Within MS2, CdSSe4 (Pmn21) is found to have a calculated band-gap energy of 1.2 eV.